DFT results

Task: estimate the r2SCAN meta-GGA result for an In atom (with a share of the trapped electrons; neighbours O at 2.18, 2.25, 2.25 and 2.26 Å; nearest metal In at 3.08 Å; 1.91 Å from the defect) at an O vacancy with one H 3.8 Å away (charge -1; as H on metal; the missing O was bonded to 3 In; the metals nearest to the vacant site are In at 1.8 Å, In at 1.9 Å, In at 2.2 Å, In at 3.5 Å and In at 3.5 Å) in amorphous In2O3 (remark: not checked against measurements; a learned potential made the glass; it may ionize in a larger cell; metals trap two of the electrons, and in HSE06 such forms are almost never as stable as charge +1; without the cell's charged background, about 0.2 eV higher per unit of positive charge; with the core hole its sign may differ).
Answer: In 1s binding energy shift in the initial-state approximation, relative to the In mean in the pristine film 0.39 eV and In 1s binding energy shift in the initial-state approximation, relative to the same atom without the defect 0.15 eV

Q: What does r²SCAN+rVV10 give for one Ne atom in glassy InGaZnO<sub>4</sub> (at the minimum-energy site of one simulation cell, centre 2.09 Å from the closest atom of the guest-free glass, closest contact Ne···O = 2.42 Å) (remark: not checked against measurements; a learned potential made the glass)?
A: The gas insertion energy E<sub>ins</sub> (w.r.t. the free gas, negative for binding) is 0.47 eV and the vibrational zero-point contribution to the solution energy E<sub>sol</sub> is 0.03 eV.

Q: What does r2SCAN meta-GGA give for an O atom (bonded to 3 In; 2.68 Å from the defect) at an O vacancy (charge +2; the missing O was bonded to 2 In and 2 Zn; nearest metals In at 2.1 Å, Zn at 2.4 Å, In at 2.6 Å, Zn at 2.8 Å and Zn at 2.8 Å) in amorphous oxide with a metal composition of In:Ga:Zn = 5:1:3 (remark: not checked against measurements; a learned potential made the glass; includes a lasting rearrangement of the glass; without the cell's charged background, about 0.2 eV higher per unit of positive charge; with the core hole its sign may differ)?
A: The O 1s binding energy shift in the initial-state approximation, relative to the O mean in the pristine film is -0.41 eV and the O 1s binding energy shift in the initial-state approximation, relative to the same atom without the defect is 0.17 eV.

Q: What does RPBE//rev-vdW-DF2 give for the reaction SiH3CH3* → SiH2CH3* + H* on Co/Si-terminated CoSi(100) precovered with 4.3 PF3 per nm² (1.17 nm² cell)?
A: The energy barrier for the surface reaction from the adsorbed initial state is 0.29 eV, the reverse activation barrier from the separately adsorbed products is 0.08 eV, the transition-state energy referenced to the vapour-phase reactant is 0.26 eV and the difference in gas-referenced transition-state energy between the covered and clean surfaces (covered − clean) is 0.55 eV.

Q: What does r2SCAN meta-GGA give for Cl-segregated Ru(0001)/TaN(0001) coincidence interface, with TaN in the WC prototype and Ta-terminated (substituting for Ru 0.8 Å from the interface plane, one solute atom per 1.01 nm², matched at 16:13 surface cells, rotated by 13.9°, TaN strained by 2.2% and 2.2%) (remark: not checked against measurements; an idealized interface, with no sites tried inside the TaN)?
A: The solute binding energy relative to a substitutional site in bulk Ru, negative if bound is -1.04 eV.

Q: What does r²SCAN+rVV10 give for hexafluoroacetylacetone (enol) adsorbed on bare Pt(111) (coverage 0.94 per nm², intact)?
A: The shortest C-Pt bond length between adsorbate and surface is 2.11 Å, the shortest O-Pt bond length between adsorbate and surface is 2.09 Å, the largest-magnitude change in C-O bond length on adsorption (signed) is 0.131 Å, the largest-magnitude change in C-C bond length on adsorption (signed) is 0.065 Å and the largest-magnitude change in O-H bond length on adsorption (signed) is -0.011 Å.

Q: What does HSE06 hybrid DFT give for the complex formed by Cl at the O position and La at the Zr position in monoclinic zirconia (charge -1, spin 1/2, on the O site with 3 Zr at a mean 2.09 Å, about C1 symmetry, nucleus: Zr with 6 O at 2.05 to 2.30 Å and 1 Cl at 2.49 Å, with the most spin) (remark: not checked against measurements; the sign means little, as η is near 1)?
A: The quadrupole interaction constant eQV_zz/h for zirconium-91 is 37.8 MHz and the asymmetry parameter η is 0.97.

Task: estimate the RPBE result for S diffusion along the (11-22)[1-100] symmetric tilt grain boundary in hcp Ru (remark: the same calculation in r2SCAN missed its lab check).
Answer: substitutional S energy relative to the most stable S site there 0.00 eV, excess energy of the S_Ru–V_Ru defect complex over the most favorable S state there 1.09 eV and relative energy of the S interstitial or interstitialcy, referenced to the most stable S state there 0.18 eV

Q: What does harmonic transition-state theory on optB88-vdW//rev-vdW-DF2 give for the reaction Ti(CH3CH(CH3)O)2* → Ti(CH3CH(CH3)O)* + CH3CH(CH3)O* on Si/Ti-terminated C54-TiSi2(131) (axes a < b < c) (remark: the same calculation in rev-vdW-DF2 missed its lab check on barriers)?
A: The log₁₀ of the forward rate constant k<sub>f</sub> (s⁻¹) at 200 °C is -3.2, the log₁₀ of the forward rate constant k<sub>f</sub> (s⁻¹) at 300 °C is -0.2, the log₁₀ of the forward rate constant k<sub>f</sub> (s⁻¹) at 400 °C is 1.9 and the log10 of the reverse rate constant in s⁻¹ at 300 °C, per site at unit coverages is 8.2.

Task: estimate the HSE06-D3//r²SCAN+rVV10 result for SiMe2(NMe2)2 adsorbed on aminated monoclinic HfO2(001), with 3.8 bridging NH2 and 3.8 bridging OH per nm² (molecular adsorption, coverage 0.95 nm⁻²) (remark: not checked against measurements; the surface is metastable, as it has a lower form).
Answer: adsorption energy, negative when adsorption is favourable -0.94 eV

Task: estimate the rev-vdW-DF2 result for the band of the Si-O stretch of OH bonded to Si (mixed with the bend of OH bonded to Si; motion of the slab's own bonds; 5 modes per cell) at the reacting site before the step O-H* + GaMe3 → O-GaMe2* + CH4 on α-cristobalite SiO<sub>2</sub>(101) surface with 4.9 single silanol groups per nm² (1.6 nm² per periodic cell).
Answer: mean bond distance of the stretching bonds 1.644 Å

Q: What does r²SCAN-D4/SMD//B3LYP-D4 give for the scission of the Si-N bond of Si(NHSiH<sub>3</sub>)(NH<sub>2</sub>)<sub>2</sub>-NHSiH<sub>3</sub> (a Si3N4 model cluster) by H<sub>2</sub>PO<sub>4</sub>⁻ in aqueous solution (extra explicit waters: 3, etchant: 1 M, mechanism: associative) (remark: this method missed its lab check)?
A: The ΔG of the reactant complex vs. separated reactants (25 °C) is 2.3 kJ mol⁻¹, the ΔG‡(TS1) vs. separated reactants (Si–O formation, 25 °C) is 28.6 kJ mol⁻¹, the relative Gibbs energy of intermediate 1 (adduct, 25 °C, separated reactants = 0) is -23.5 kJ mol⁻¹, the relative free energy of the second transition structure (H transfer) at 25 °C, with the sum of the isolated reactants set to zero is -11.0 kJ mol⁻¹, the relative free energy at 25 °C of the adduct formed as the second intermediate, with the sum of the isolated reactants set to zero is -5.4 kJ mol⁻¹ and the relative free energy ΔG of the adduct INT3 at 25 °C with the separated reactants as reference is -7.1 kJ mol⁻¹.

Q: What does rev-vdW-DF2 give for SiH4 adsorbed on Si-terminated NiSi2(111) precovered with 1.7 PF3 per nm² (1.15 nm² cell) (remark: this method missed its lab check on clean surfaces)?
A: The surface binding energy of the adsorbate, E<sub>b</sub> (negative if bound) is -0.24 eV and the shift in adsorption energy vs. the clean surface (positive if weaker) is -0.03 eV.

Q: What does r2SCAN meta-GGA give for an O atom (bonded to 1 In and 3 Zn; 3.62 Å from the defect) at an O vacancy (charge +2; the missing O was bonded to 3 In and 1 Zn; nearest metals In at 2.0 Å, Zn at 2.3 Å, In at 2.4 Å, In at 2.7 Å and In at 3.5 Å) in amorphous indium zinc oxide with an atomic In:Zn ratio of 1:3 (remark: not checked against measurements; a learned potential made the glass; includes a lasting rearrangement of the glass; without the cell's charged background, about 0.2 eV higher per unit of positive charge; with the core hole its sign may differ)?
A: The O 1s binding energy shift in the initial-state approximation, relative to the O mean in the pristine film is -0.12 eV and the O 1s binding energy shift in the initial-state approximation, relative to the same atom without the defect is 0.08 eV.

Task: estimate the RPBE on rescaled r²SCAN geometries result for the substitutional Mn-Cl pair (both on Cu sites) in Cu (copper) (Fm-3m) (pair at r = 4.99 Å, sites 5.05 Å apart in the undistorted lattice, 1 matrix atom neighbouring both, periodic cell of 108 sites) (remark: the same calculation in r2SCAN missed its lab check on indium's pairs in Cu and Ag).
Answer: binding energy of the complex (positive if association is favoured) 0.043 eV

Task: estimate the HISS result for Hf_Si near the SiO<sub>2</sub>/Si<sub>3</sub>N<sub>4</sub> interface (1.3 Å into the amorphous SiO2 from interface 2, at a site bonded to 1 N + 3 O, Fermi level at the VBM of amorphous Si3N4, against hcp Hf and Si) (remark: one site in one model; a hybrid's energy for a metal is a doubtful reference; not checked against measurements).
Answer: defect formation energy E<sub>f</sub> for q = 0 -1.14 eV

Q: What does RPBE give for diffusion of copper along the Σ3 (112)[1-10] symmetrical tilt grain boundary in face-centered cubic iridium (remark: the same calculation in r2SCAN missed its lab check; may depend on the cell's width)?
A: The copper interstitial or interstitialcy migration barrier in the [11-1] direction is 2.13 eV.

Task: estimate the LAK on r²SCAN geometries result for a Zn atom (bonded to 4 O; 3.86 Å from the defect) at an O vacancy (charge +2; the missing O was bonded to 4 Zn; nearest metals Zn at 2.3 Å, Zn at 2.4 Å, Zn at 2.6 Å, Zn at 3.3 Å and Zn at 3.4 Å) in amorphous gallium zinc oxide with an atomic Ga:Zn ratio of 1:5 (remark: such values missed their lab check; a learned potential made the glass).
Answer: zinc-67 quadrupolar coupling C_Q 19.7 MHz

Task: estimate the HSE06 hybrid DFT result for interstitial O near the interface of amorphous Al2O3 on amorphous InGaZnO4 (0.9 Å into the amorphous Al2O3 from interface 2, bonded to 2 O at charge +2, bonded to 3 Al at charge -2) (remark: one site in one model; a metastable level; this method missed its lab check; includes rebonding).
Answer: ε<sub>vert</sub>(-2→-1) − E<sub>VBM</sub>(a-InGaZnO<sub>4</sub>) 0.43 eV, E<sub>rel</sub> (q: -2 → -1, after the vertical transition) 1.39 eV and 1D configuration coordinate offset ΔQ, charge states -1/-2 7.8 amu^½ Å

Task: estimate the RPBE on rescaled r²SCAN geometries result for a free-standing (110) slab, 1.91 nm thick, of Al1 Os1 (Pm-3m) (number of atomic layers N = 9).
Answer: density of states at the Fermi level 0.827 states/(eV atom)

Task: estimate the r²SCAN with HSE06 band edges result for Ca at the Ta position in Ta<sub>3</sub>N<sub>5</sub> (tantalum(V) nitride) (Cmcm) (at the 4c position, 6 × N at ⟨d⟩ = 2.08 Å) (remark: a lower state may be missing; not converged with the cell's size).
Answer: (+/0) charge transition level above the VBM 0.92 eV and (+/0) charge transition level below the CBM 1.35 eV

Q: What does LAK on r²SCAN geometries give for an O atom (bonded to 3 Ga; 3.88 Å from the defect) at an O vacancy (charge 0; the missing O was bonded to 3 Ga; nearest metals Ga at 1.4 Å, Ga at 1.6 Å, Ga at 2.3 Å, Ga at 3.1 Å and Ga at 3.6 Å) in non-crystalline Ga<sub>2</sub>O<sub>3</sub> (remark: such values missed their lab check; a learned potential made the glass)?
A: The C_Q(¹⁷O) is 5.99 MHz.

Task: estimate the ωB97M-V/C-PCM//B3LYP-D4 result for the aqueous oxidation of the Ge-H bond of Ge(GeH3)(SiH3)2-H (a cluster model of SiGe) by H2O2 (3 further explicit waters, etchant at 1 mol/L, one-step oxidation) (remark: this method missed its lab check; the change with temperature is unreliable; B3LYP-D4 and ωB97M-V disagree, so the saddle may be misplaced; probably too high, as this functional overestimates saddles with a long O-O bond; ωB97M-V's barriers for Ge and SiGe are far above those from measured etch rates).
Answer: common logarithm of the transition-state theory (TST) rate per bond per second in 1 molar etchant at 80 °C -13.7

Task: estimate the DD-RSH-CAM result for Rh on Ti's site in tetragonal BaTiO3 (P4mm) (remark: the perfect host is probably unstable at 0 K; a charge may not be stable).
Answer: zero-phonon line (ZPL) for electron capture at q = 0 2.92 eV, reorganization energy for electron capture by the q = 0 defect 0.98 eV, average phonon energy for electron capture in charge state 0 79 meV, lower bound on the Huang–Rhys factor S for electron capture in charge state 0 12.3, classical barrier height E<sub>b</sub> for radiationless electron capture at defect charge 0 0.96 eV and luminescence band maximum for radiative capture of an electron by the defect with charge 0 1.94 eV